First-principles data

TS2 of the aqueous MoO2(OH)-OMoO2OH + F⁻ reaction (Mo–O cleavage, cluster model of MoO3), 1 further explicit water, etchant at 1 mol/L, a path on which the metal first binds the new group; at this point: Mo-O breaks and 2 H transfers / B3LYP-D4/C-PCM / Mo-O bond distance (bond to the leaving group): 2.505 Å / imag. freq. (abs. value): 661 cm^-1
product complex of the gas-phase protolysis MoO2(acac)2 + HCl → MoO2(acac)Cl + Hacac, singlet; Hacac: acetylacetone (enol), acac: acetylacetonate / ωB97X-D3(BJ) / distance between the Mo and O atoms whose bond is broken in the reaction: 2.42 Å / Mayer bond order (MBO) of the Mo–O bond cleaved during the reaction: 0.16 / distance between the H and Cl atoms whose bond is broken in the reaction: 4.22 Å / Mayer bond order (MBO) of the H–Cl bond cleaved during the reaction: 0.00 / Mo–Cl distance (bond formed in the reaction): 2.32 Å / Mayer bond index of the Mo-Cl bond that the reaction creates: 0.97
first intermediate in the cleavage of the Mo–O bond of the MoO3 cluster model MoO2(OH)-OMoO2OH by HF2⁻ in water, 1 further explicit water, etchant at 1 mol/L, a path on which the metal first binds the new group; at this point: with the bond whole and a new group other than water on the metal / B3LYP-D4/C-PCM / Mo-O bond distance (bond to the leaving group): 1.907 Å / length of the new Mo-F bond: 1.926 Å / angle between the newly formed bond and the leaving-group bond: 150 °
the gas-phase protolysis MoI4 + HCOOH → Mo(HCOO)I3 + HI / ωB97X-D3(BJ) / length of the newly formed Mo–O bond in the first product: 2.00 Å / Mayer bond order of the first product's new molybdenum–oxygen bond: 1.06 / q_Mo (Hirshfeld, product 1): 0.48 e / length of the new hydrogen–iodine bond in the second reaction product: 1.61 Å / Mayer bond order of the new H-I bond in the second product: 0.99